Computed values

When a Co_Si center in 4H-silicon carbide (P63mc, #186) (4H polytype, charge -1, spin 2, on the hexagonal site of Si, about Cs symmetry, nucleus: C with 3 Si at 1.84 to 1.86 Å and 1 Co at 1.98 Å, 1.98 Å from the atom with the most spin, mean of 3 alike) is calculated with PBEsol on HSE06 geometries (remark: the ground state is unsure; not a gapped ground state in this method), the ¹³C isotropic hyperfine parameter a_iso is 5.60 MHz, the dipolar part of the ¹³C hyperfine interaction, (A∥ − A_iso)/2 is 3.91 MHz and the Voronoi atomic spin population ρ is 0.212 electrons.